hexagonal YNbN2S (space group P-6m2); PET-MAD-S 1.6 (machine-learned potential); V/N 14.9 A^3/atom
monoclinic AlInGaP3 (space group Pm), SL with (m, n) = (1, 1); PBEsol; effective mass of electrons 0.14 m₀
tetragonal Y2TaNbO8 (space group P-4m2), SL with (m, n) = (1, 1); PBE; directional harmonic mean hole mass ⟨1/mh*⟩⁻¹ 2.872 m₀
Al2SbAs (space group Pca21), 2 + 2 superlattice; PBE; density ρ 3.911 g/cc; avg. NN distance rNN 2.538 Å; a-axis length 7.280 Å; b 8.449 Å; unit-cell parameter c 6.921 Å; mean Sb–neighbor distance (4 nearest neighbors) 2.675 Å
tetragonal Sn4TeSSe2 (space group P4/mmm), SL with (m, n) = (2, 2); SevenNet-l3i5 (machine-learned potential); V/N 28.3 A^3/atom
tetragonal NaAgCl2 (space group P4/nmm), SL with (m, n) = (2, 2); PBEsol; effective mass of electrons 0.35 m₀
hexagonal lithium monoboride (LiB) (space group P63/mmc); PET-OMat-S (machine-learned potential); V/N 10.9 A^3/atom
VS2, sheet, two layers, parallel, S over V; PBE+D3(BJ); work function 5.47 eV
orthorhombic Fe2Co2PdPtNi2 (space group Pmmm), SL with (m, n) = (1, 1); PW91; net magnetic moment μ 1.38 μ_B/atom
tetragonal SrAl4 (space group I4/mmm); PBEsol; V/N 21.9 A^3/atom
cadmium dichloride (CdCl2), two-dimensional structure, bilayer, one layer rotated by 180°, Cl directly above Cl; rev-vdW-DF2; interlayer binding energy of the bilayer 0.113 J/m^2
monoclinic bismuth antimonide (BiSb) (space group P21/m), SL with (m, n) = (2, 2); PBE; mean Bi–neighbor distance (3 nearest neighbors) 3.047 Å; mean Sb–neighbor distance (3 nearest neighbors) 3.003 Å
AgCu3Ni2Al2 (space group Pmm2); LDA; density of states N(E) averaged over approximately EF ± 0.4 eV 0.464 states/eV per atom
hexagonal MoSiC2 (space group P63mc); PBEsol; ΔHf 0.28 eV atom⁻¹
monoclinic ZrSnSe2S2 (space group Pm), SL with (m, n) = (1, 1); PBE+D3(BJ); ΔHf -0.91 eV atom⁻¹
Tl2O, sheet, two layers, parallel, Tl over O; r²SCAN (remark: doubtful); thickness d from the bottommost to the topmost atom 9.621 Å; spacing d between monolayer centers in the bilayer 6.585 Å
otavite (CdCO3) (space group R-3c); PW91; theoretical Eg 2.86 eV
Cd2AsI, sheet, two layers, parallel, I over As; PBE+D3(BJ); a-axis length 4.499 Å; avg. NN distance rNN 2.690 Å; thickness d from the bottommost to the topmost atom 12.02 Å; spacing d between monolayer centers in the bilayer 7.887 Å
trigonal Sn2SiGeC4 (space group P3m1), SL with (m, n) = (3, 3); PBEsol; theoretical Eg 1.05 eV
monoclinic Pb2Sn2S2TeSe (space group Pm), SL with (m, n) = (3, 3); optB88-vdW; ΔHf -0.54 eV atom⁻¹
trigonal V2SSeTe2 (space group P3m1); r2SCAN+rVV10; net magnetic moment μ 0.32 μ_B/atom
CaPbSn2F4I4 (space group P4mm), 1 + 1 superlattice; rev-vdW-DF2; ΔHf -1.98 eV atom⁻¹
trigonal GaAlBiSb (space group P3m1), SL with (m, n) = (3, 3); PBEsol; density ρ 5.846 g/cc; avg. NN distance rNN 2.693 Å; a-axis length 4.396 Å; unit-cell parameter c 21.77 Å; mean Bi–neighbor distance (4 nearest neighbors) 2.723 Å; mean Sb–neighbor distance (4 nearest neighbors) 2.681 Å
hexagonal BaLaAl2Si2 (space group P6/mmm), SL with (m, n) = (2, 2); PET-OMAD-S (machine-learned potential); elastic stiffness coefficient c44 33.92 GPa
ZrTiGe2 (space group Amm2); MS2; theoretical Eg 0.00 eV
tantalum disulphide (TaS2), two-dimensional structure, bilayer, 0° twist, S at the hollow site; PBE+rVV10L; work function 5.96 eV
gallium monosulfide (GaS), two-dimensional structure, bilayer, one layer rotated by 180°, S directly above S; PBE+D3(BJ); E_vac − E_CBM 3.85 eV
In2GaSb3 (space group P3m1); PBE; ΔHf -0.12 eV atom⁻¹
cubic Cu3RhN (space group Pm-3m); LDA (remark: doubtful); density of states N(E) averaged over approximately EF ± 0.4 eV 0.654 states/eV per atom
MgSn2I3Br3 (space group P-31m), 2 + 2 superlattice; PET-OMat-S+D3(BJ) (machine-learned potential); bulk modulus B0 30 GPa
indium(II) sulfide (InS), two-dimensional structure, bilayer, one layer rotated by 180°, S at the hollow site; MS2; E_vac − E_CBM 4.59 eV
Cs2Sn2IBrCl4 (space group P4/mmm), 1 + 1 superlattice; PBE; V/N 38.8 A^3/atom